First-principles data

NbMoMnB2 [P4/mbm], double counting: fixed, kelvin: 600
functional: PBEsol+DMFT at 600 K with a fixed double counting
proportion of states on the magnetic ions at the poorer edge of the DMFT band gap, defined as 0 if the gap is absent or set by a broad band: 0.00 %

CuMn(CO3)2 [P-1]
functional: r²SCAN+U
formation energy from the elements: -1.55 eV atom⁻¹

RbFeO$_{2}$ [Cc]
functional: derived from the RPA on the spins' coupling (on r²SCAN+U's orbitals)
ΔE$_{RPA}$ = E(FM) − E(lowest antiparallel order): 328 meV per magnetic atom

TiO$_{2}$(CO$_{2}$) [R-3m]
functional: r²SCAN+rVV10
calculated electronic band gap: 3.05 eV

Ba3P2F4 [C2221]
functional: r2SCAN
G: 19 GPa
elastic modulus (E): 51 GPa

Ti$_{2}$ON$_{2}$ [C2/c]
functional: r2SCAN
G: 109 GPa
elastic modulus (E): 286 GPa

MgAl$_{2}$Se$_{4}$ [Pm]
functional: AFQMC on cohesion (against r²SCAN+rVV10)
cohesive energy correction ΔE$_{coh}$ from AFQMC: -0.06 eV atom⁻¹

HfZnP [P2$_{1}$/m]
functional: r²SCAN+rVV10
mean atomic volume: 16.8 Å³/atom